First-principles data

crystal  space group  functional  ΔH_mix relative to PdAs2 (C2/c) and PdP2 (C2/c) [meV per atom]
PdAsP  Cc  PBEsol  26.34